RPBE ΔSCF on r2SCAN+rVV10 geometries predicts that an N atom (bonded to 3 C and Al) of intact adsorbed AlH3(NMe3) on Ru(0001) (clean surface) (coverage 0.99 per nm²) (remark: not checked against measurements; the hole is probably overscreened in this small cell) has a core-level N 1s binding-energy shift (relative to N bonded to 3 C and Al in gaseous AlH3(NMe3), after adding the adsorbate-free surface's work function) of 0.57 eV.
detailed balance with unit sticking on optB88-vdW//rev-vdW-DF2 predicts that surface-bound NiI2 on aluminum-terminated Ni2Al3(10-11) (remark: the same calculation in rev-vdW-DF2 missed its lab check on binding energies) has a log10 of the thermal desorption rate constant k_des in s⁻¹ at 200 °C of -41.6, a log10 of the thermal desorption rate constant k_des in s⁻¹ at 300 °C of -31.4 and a log10 of the thermal desorption rate constant k_des in s⁻¹ at 400 °C of -24.2.
r²SCAN gives a defect pair of antisite Ga on the As sublattice and interstitial Li (Ga_As–Li_i) in AsGa (in its lowest form at each charge) a defect relaxation volume in charge state -1 at EF = E_VBM of 10.9 Å^3, a relaxation volume at charge -1, Fermi level at the bottom of the conduction band of -6.9 Å^3, a ∂E^f/∂ε_biax, (001) plane, tensile ε > 0, q = -1, EF = VBM of -56 meV/%, a strain sensitivity of the defect formation energy under [110] uniaxial tensile stress, signed minimum over orientations (q = -1, Fermi level at VBM) of -33 meV/% and a max. dE_f/dε over orientations (uniaxial stress ∥ [110], tensile ε > 0, q = -1, EF = E_VBM) of -22 meV/%.
PBEsol on rescaled r2SCAN geometries gives P_i diffusion in Si2Ta [#180] (on the way P takes a site of Si and pushes that atom out) (remark: not checked against measurements) a migration barrier for 3D diffusion without ZPE correction of 0.73 eV and an Em for 3D diffusion (incl. r2SCAN ZPE) of 0.71 eV.
PBEsol gives a defect pair of interstitial N and a vacancy on the Nb sublattice (N_i–V_Nb) in Al3Nb [#139] (D022 structure) (remark: not checked against measurements) a defect formation energy relative to the lowest-energy N site at the Al-rich limit where a native defect becomes spontaneous of 0.00 eV, a defect formation energy relative to the lowest-energy N site at the Nb-rich limit where a native defect becomes spontaneous of 1.91 eV and a ΔEf relative to the most stable N site (midpoint chemical potentials) of 0.37 eV.
optB88-vdW//rev-vdW-DF2 predicts that the reaction Ti(N(CH3)2)Cp(NH)* + H* → TiCp(NH)* + HN(CH3)2* on N/Ti-terminated TiN(100) (remark: the same calculation in rev-vdW-DF2 missed its lab check; the saddle is only one stage's, and another may be higher; DFT didn't follow the whole path) has an energy barrier measured from the isolated adsorbed reactants of 1.60 eV.
LAK on r2SCAN geometries gives an H atom (neighbours Ga at 1.54 Å (which has 3 O); nearest O at 2.24 and 2.62 Å) at an O vacancy with one H 3.0 Å away (charge 0; as H on metal; the missing O was bonded to 2 Ga and 1 Zn; the metals nearest to the vacant site are Zn at 2.1 Å, In at 2.1 Å, In at 2.5 Å, Ga at 3.2 Å and Ga at 3.6 Å) in amorphous In-Ga-Zn oxide (In:Ga:Zn = 2:3:1) (remark: not checked against measurements; a learned potential made the glass; this form is never the stable one in HSE06) a ¹H a_iso of 6.4 MHz, a ¹H HFCC (smallest-magnitude principal component) of 4.9 MHz, a ¹H hyperfine coupling tensor principal component (intermediate in magnitude) of 5.3 MHz and a largest-magnitude principal value of the ¹H hyperfine tensor of 9.0 MHz.
r²SCAN gives Ti diffusion along the Σ5 (001) twist grain boundary in bcc Mo (remark: this method missed its lab check) an activation energy for diffusion along [310] (including any defect formation energy) of 2.57 eV, an activation energy for diffusion along [-130] (including any defect formation energy) of 2.57 eV, an activation energy difference relative to bulk diffusion, along the easiest direction of -1.99 eV and an activation energy in the easiest direction minus the bulk value, plus the segregation energy of -1.88 eV.
HSE06 on r2SCAN geometries predicts that an H atom (of a hydroxyl; nearest O at 0.973 and 2.25 Å; its O has Ga at 2.09 Å (which has 4 O), In at 2.40 Å (6 O), In at 2.40 Å (6 O)) at interstitial H (charge -1; as a hydroxyl; nearest metals Ga at 2.6 Å, In at 2.6 Å, In at 2.6 Å, Ga at 3.1 Å and In at 3.2 Å) in amorphous indium gallium oxide with an atomic In:Ga ratio of 1:1 (remark: such values missed their lab check, which had only other elements; a learned potential made the glass; it may ionize in a larger cell; metals trap two of the electrons, and in HSE06 such forms are almost never as stable as charge +1; includes a lasting rearrangement of the glass) has a C_Q(²H) of 0.282 MHz and an EFG asymmetry parameter η of 0.03.
LDA gives wurtzite GaN with P on 2.08% of the anion sites (stress-free, Ga48PN47 cell) (remark: the same calculation in r2SCAN+rVV10 missed its lab check) an εxx^∞ (x ⊥ c) of 5.79 and an ε∞ (E ∥ c) of 5.98.
r2SCAN on HSE06 geometries gives a defect pair of a Ga dopant on a Si site and a Mg dopant on a Si site (GaSi–MgSi) in 4H-CSi (4H polytype, charge 0, spin 3/2, on the hexagonal site of Si and the quasi-cubic site of Si, about Cs symmetry, nucleus: Ga with 4 C at 1.99 Å, part of the defect, 1.99 Å from the atom with the most spin) a CQ(⁶⁹Ga) of 9.06 MHz and a Voronoi atomic spin population ρ of 0.009 electrons.
ωB97M-V/C-PCM//B3LYP-D4 predicts that the cleavage of the Si–O bond in SiF3-OH by aqueous H2PO4⁻ (3 further explicit waters, etchant at 1 mol/L, associative path) (remark: this method missed its lab check; in ωB97M-V/SMD it lies below a neighboring minimum, so is no barrier from that side) has a G_rel of the 2nd TS (H transfer, 25 °C, reference: reactants at infinite separation) of 2.5 kJ/mol.
HSE06 gives a defect pair of a W dopant on a Hf site and a vacancy on the O sublattice (WHf–VO) in monoclinic HfO2 (charge -1, spin 3/2, on the O site with 3 Hf at a mean 2.08 Å, about C1 symmetry, nucleus: O with 3 Hf at 2.08 to 2.14 Å, 2.82 Å from the atom with the most spin) a PAW-sphere p spin population of the atom of 0.011 electrons.
r²SCAN predicts that a regular As-As bond with added H and F near the interface of Al2O3 on As-terminated In0.5Ga0.5As(001) (1.2 Å into the In0.5Ga0.5As from interface 1, the upper As-terminated (001) face of In0.5Ga0.5As against Al2O3) (remark: one site in one model; this method missed its lab check) has an As–H separation at charge state 0 of 1.512 Å, a harmonic As-H stretching-mode wavenumber (q = 0) of 2155 1/cm, an anharmonic ν̃(As–H) stretch, charge state 0 of 2063 1/cm, a harmonic As–²H stretching frequency, charge state 0 of 1534 1/cm and an anharmonic As-D stretch wavenumber at charge state 0 of 1488 1/cm.
r2SCAN+rVV10 predicts that a single tungsten adatom on Cu(100) whose surface layer is a quarter Ga (remark: this method missed its lab check on metal adatoms; the adatom is metastable, as it's lower once it enters or rearranges the surface; functionals disagree on its spin; the added element's arrangement is assumed) has an adatom adsorption energy E_ads (gas-phase atom as zero, negative if bound) of -3.460 eV.
HISS predicts that Nb on Mg's site in MgO [Fm-3m] (net spin 1 μB at charge +2 and 2 μB at charge +1) (remark: such values missed their lab check) has a photon energy of vertical emission on electron capture at charge +2, if radiative of 2.29 eV, a vertical defect-to-conduction-band transition energy, initial charge +1 of 5.00 eV, an Eem^vert (h⁺ capture, initial q = +1) of 2.81 eV and a vertical optical transition energy for hole ionization at q = +2 of 5.52 eV.